compound & symmetry & system & measured & functional & result \\
\hline
NaTa(BO3)2 & #148 & - & - & r2SCAN & volumetric mass density 4.88 g cm⁻³; signed distance to the hull of all other phases (positive above) 20 meV/atom; cohesive energy per atom 6.58 eV atom⁻¹ \\
KMoO3 & #65 & - & - & r2SCAN & volumetric mass density 4.62 g cm⁻³; signed distance to the hull of all other phases (positive above) 138 meV/atom; cohesive energy per atom 5.09 eV atom⁻¹; N(E_F) 0.14 per eV per atom \\
Ti4N5 & #115 & - & - & r2SCAN & volumetric mass density 4.42 g cm⁻³; signed distance to the hull of all other phases (positive above) 93 meV/atom; cohesive energy per atom 6.42 eV atom⁻¹; N(E_F) 0.21 per eV per atom \\
GdMg3Be(BF4)7F4 & #1 & - & - & r2SCAN+rVV10 & volumetric mass density 3.23 g cm⁻³; signed distance to the hull of all other phases (positive above) 37 meV/atom; cohesive energy per atom 5.33 eV atom⁻¹ \\
Pb2BiO2I2F & #129 & - & - & r2SCAN+rVV10 & volumetric mass density 8.05 g cm⁻³; signed distance to the hull of all other phases (positive above) 73 meV/atom; cohesive energy per atom 3.63 eV atom⁻¹ \\
Bi2Mg6O9 & P-1 & - & - & r2SCAN+U & volumetric mass density 5.96 g cm⁻³ \\
SrGa2Se4 & Cccm & - & - & r2SCAN+rVV10 & volumetric mass density 4.85 g cm⁻³; signed distance to the hull of all other phases (positive above) 5 meV/atom; cohesive energy per atom 3.92 eV atom⁻¹ \\
AlTi14NbO32 & #119 & spin-unpolarized & - & r2SCAN+U & volumetric mass density 3.93 g cm⁻³ \\
BaPt5 & P6/mmm & - & density = 16.21 g/cm³ (CaCu5 type, X-ray density, X-ray powder diffraction) & r2SCAN & volumetric mass density 15.90 g cm⁻³; signed distance to the hull of all other phases (positive above) -90 meV/atom; cohesive energy per atom 5.64 eV atom⁻¹; N(E_F) 0.50 per eV per atom \\
Li24NiZn7P4 & #156 & - & - & PBEsol & volumetric mass density 2.76 g cm⁻³; signed distance to the hull of all other phases (positive above) 23 meV/atom; N(E_F) 0.16 per eV per atom \\
La3ZnAlO7 & #173 & - & - & r2SCAN & volumetric mass density 6.18 g cm⁻³; signed distance to the hull of all other phases (positive above) 62 meV/atom; cohesive energy per atom 6.31 eV atom⁻¹ \\
WMoOsB & Cmc21 & - & - & r2SCAN & volumetric mass density 15.69 g cm⁻³; signed distance to the hull of all other phases (positive above) 90 meV/atom; cohesive energy per atom 7.17 eV atom⁻¹; N(E_F) 0.37 per eV per atom \\
ErScNi & #141 & - & - & r2SCAN & volumetric mass density 7.53 g cm⁻³; signed distance to the hull of all other phases (positive above) 61 meV/atom; N(E_F) 0.53 per eV per atom \\
RbCrGeSe2S2 & #146 & - & - & r2SCAN & volumetric mass density 3.56 g cm⁻³; signed distance to the hull of all other phases (positive above) 60 meV/atom; cohesive energy per atom 3.58 eV atom⁻¹ \\
Cs2PtAu2 & #64 & - & - & r2SCAN+rVV10 & volumetric mass density 9.66 g cm⁻³; signed distance to the hull of all other phases (positive above) 13 meV/atom; cohesive energy per atom 3.34 eV atom⁻¹; N(E_F) 0.29 per eV per atom \\
NaCu3Hf2O6 & #12 & - & - & r2SCAN & volumetric mass density 6.82 g cm⁻³; signed distance to the hull of all other phases (positive above) 40 meV/atom; cohesive energy per atom 5.83 eV atom⁻¹ \\